First-principles data

CsLiHgTe$_{2}$ (No. 119) / PET-MAD-S 1.6 (machine-learned potential) / Voigt–Reuss–Hill shear modulus: 12.09 GPa / Young's modulus (Voigt–Reuss–Hill average): 29.99 GPa / c$_{11}$: 45.04 GPa / c$_{12}$: 3.75 GPa / c$_{13}$: 11.20 GPa / c$_{33}$: 31.46 GPa
Zr$_{3}$In$_{2}$ (No. 166) / PET-OMat-S (machine-learned potential) / lowest zone-centre optic mode frequency (negative when imaginary): 87.72 cm^-1